First-principles data

bare TiN(100), reaction [C6H13S]* + MoCl5 → Cl* + [C6H13S]MoCl4 at a full inhibitor layer of hexanethiol (bound by HexSH → C6H13S* + ½ H2; 5.6 per nm²), 1.78 nm² cell, gas at 10 Pa
functional: transition-state theory on r²SCAN+rVV10
remark: not checked against measurements; a higher saddle may lie on the way; from a constrained structure, not a true saddle; the adsorbed precursor is ionized, so this holds only at about one per cell; with estimated vibrations
log10 of the net rate per site in s⁻¹ at 250 °C, ignoring competing reactions: -15.2
log10 of the net rate per site in s⁻¹ at 400 °C, ignoring competing reactions: -12.2
log10 of the net rate per site in s⁻¹ at 550 °C, ignoring competing reactions: -10.3

a-AlOF, reaction Al* + 3 F* + Hacac(g) → Al vacancy + AlF2(acac)(g) + HF(g) at a top Al atom (originally bonded to 4 F and 2 O), in a rebuilt form of the surface, 1.39 nm² cell
functional: ωB97M-V//r²SCAN+rVV10
remark: r2SCAN+rVV10 missed its lab check on which materials etch; one site of one small amorphous model
overall ΔE per removed atom: 4.19 eV

N dangling bond (backed by two Al and one Ga) near the interface of Si3N4 on the polar faces of Al0.25Ga0.75N, 0.8 Å into the Al0.25Ga0.75N from interface 2, the N face, (000-1), of Al0.25Ga0.75N against Si3N4, total charge 0, reaction: N-H + H′2 → N-H′ + HH′
functional: r²SCAN
remark: one path at one site in one model; an end point may not be fully relaxed; more than one step, with one saddle converged; not checked against measurements
ΔE‡ (forward): 0.86 eV

porous organosilicate glass (SiCOH) with two methyl groups to three Si (modelled as Si27C18O45H54), reaction Si-O + HF → Si-F + H-O of one molecule with one Si-O bond, at one 1.63 Å bond picked for a low product, with the attacked Si bonded to 3 O and 1 C, and the leaving O to 2 Si at an angle of 138° to the bond
functional: r²SCAN on r²SCAN+rVV10 geometries
remark: barely checked against measurements; the glass is a bond-switching model; probably about 0.2 eV too low, to judge by coupled cluster on molecules; the highest of 2 saddles
E(TS) − E(free molecule) − E(empty glass): 0.92 eV
activation energy Ea from the lowest-energy pre-reaction state at the bond: 1.21 eV

aqueous oxidation of the Ge-Ge bond of GeH3-GeH3 (a cluster model of germanium) by H2O2, 3 further explicit waters, etchant at 1 mol/L, one-step oxidation
functional: ωB97M-V/SMD//B3LYP-D4
remark: this method missed its lab check; probably too high, as this functional overestimates saddles with a long O-O bond
electronic energy of the transition state relative to the separated reactants (2 Ge-O bonds form, Ge-Ge breaks, O-O breaks and 4 H transfers): 137.5 kJ/mol

substrate-free Hf0.5Zr0.5O2 film with a thickness of 6 cation layers, cut parallel to the (010) plane of the polar Pca21 crystal, polar axis c, Hf and Zr in alternate planes, 1×2 cell, bare
functional: r²SCAN+rVV10
remark: this method missed its lab check; it may have no barrier to the lower form; only metastable
expansion (+) or contraction (−) of the 1–2 cation layer spacing relative to bulk (numbering starts at the outermost layer, both faces averaged): -3.4 %
expansion (+) or contraction (−) of the 2–3 cation layer spacing relative to bulk (numbering starts at the outermost layer, both faces averaged): 0.3 %
expansion (+) or contraction (−) of the 3–4 cation layer spacing relative to bulk (numbering starts at the outermost layer, both faces averaged): -0.7 %

single gas-phase pair of neutral Y and Pt atoms, lowest electronic state found, relative to the separate atoms
functional: scalar-relativistic ωB97M-V
remark: not checked against measurements
interaction energy at a separation of 0.8 Å: 651.3 eV
interaction energy at a separation of 0.9 Å: 391.7 eV
interaction energy at a separation of 1 Å: 237.9 eV

reduced-density amorphous InGaZnO4 (ρ = 5.24 g cm⁻³), In atom (with a share of the trapped electrons; neighbours O at 2.15, 2.23 and 2.40 Å; nearest metal Zn at 2.63 Å; 3.1 Å from the defect) at interstitial H (charge -1; as a hydroxyl; nearest metals Zn at 2.4 Å, Zn at 2.5 Å, Zn at 2.6 Å, In at 3.1 Å and Ga at 3.3 Å)
functional: HSE06 ΔSCF on r²SCAN geometries
remark: not checked against measurements; a learned potential made the glass; metals trap two of the electrons, and in HSE06 such forms are almost never as stable as charge +1; includes a lasting rearrangement of the glass; without the cell's charged background, about 0.2 eV higher per unit of positive charge
In 3d core-level shift (CLS) from the mean In binding energy in the pristine film: -0.10 eV

layered hexagonal (held flat) GaN with Sc on 25% of the cation sites, clamped to the wurtzite phase's (0001) plane at -2% biaxial strain, one quasi-random Ga36Sc12N48 cell
functional: r²SCAN+rVV10
average effective coordination number of Ga: 3.1
mean bond length around Ga: 1.825 Å
average effective coordination number of Sc: 3.8
mean bond length around Sc: 2.013 Å
average effective coordination number of N: 3.1
mean bond length around N: 1.857 Å

borophosphosilicate glass with three B and two P to 14 Si (modelled as Si28B6P4O75), reaction Si-O + H2 → Si-H + H-O of one molecule with one Si-O bond, at one 1.62 Å bond picked for a low product, with the attacked Si bonded to 4 O, and the leaving O to 1 B and 1 Si at an angle of 121° to the bond, at the transition state
functional: r²SCAN+rVV10
remark: the glass is a bond-switching model; other bonds change too
atoms-in-molecules (AIM) charge on the Si undergoing attack: 3.21 e
Bader charge of the leaving oxygen: -1.51 e
Bader charge on the attacking H atom of the molecule: -0.52 e
Bader charge on the transferred H atom: 0.47 e

amorphous SiO2 with 4.1 OH per nm², etch step (*O)2SiF2 + HBr(g) → (*O)SiBrF2 + *OH (HBr breaking the Si-O back bond; once the site has reacted with 1 HF), at the Si that starts bonded to F at 1.57, F at 1.58, O at 1.60 and O at 1.61 Å, whose 1.61 Å bond breaks, 1.45 nm² cell
functional: HSE06-D3(BJ)//r²SCAN+rVV10
remark: r2SCAN+rVV10 missed its lab check on barriers; one patch of a glass that a learned potential made; one site of one small amorphous model; the surface is metastable, as it has a lower form
activation energy Ea with respect to the adsorbed reactant state: 1.37 eV
TS energy relative to isolated reactants: 0.90 eV
reverse barrier: 0.89 eV

Si-terminated NbSi2(10-12) with an adlayer of Nb atoms, 1.53 nm² cell
functional: RPBE//rev-vdW-DF2
remark: not checked against measurements; the surface itself rearranges; at best metastable in rev-vdW-DF2; may be far too high, as forms that rebuild the surface were set aside
average formation energy per adsorbate at a coverage of 16.9 nm⁻², relative to bulk Nb: 0.22 eV

O-site N dopant in amorphous InGaZnO (In/Ga/Zn = 2/1/3), at an O site originally bonded to Zn at 1.94 Å, Zn at 1.97 Å, In at 2.12 Å, In at 2.27 Å
functional: HSE06 (relaxed in HSE06)
remark: a learned potential made the glass; not checked against measurements, and a related check on crystals missed; the RPA puts such levels lower in energy; one site in one model
transition level (+1/−1) below Ec: 0.82 eV

gas-phase reaction MoO2Br2 + Si(OH)(CH3)(OSiH3)2 → MoO(OSi(CH3)(OSiH3)2)(OH)Br2, second reactant: a molecular model of a silanol beside a methyl; surface modeled: a low-k organosilicate
functional: ωB97X-D3(BJ)
remark: the new group bends back onto the metal, which a surface may not allow
partial charge on the product's molybdenum atom (Hirshfeld scheme): 0.89 e

gas-phase protolysis Co(tmeda)Cl2 + HCOOH → Co(tmeda)(HCOO)Cl + HCl, tmeda: tetramethylethylenediamine
functional: ωB97X-D3(BJ)
S(products) − S(reactants) at 298 K and 1 bar: -24.1 J/(mol K)
change in zero-point energy on reaction: -11.3 kJ/mol

Cl-loss channel forming GaCl(AsH3)⁻ in DEA to gaseous GaCl2(AsH3)
functional: B2GP-PLYP-D3(BJ)//ωB97X-D3(BJ)
remark: not checked against measurements
reaction threshold energy from thermochemistry at 0 K: 2.03 eV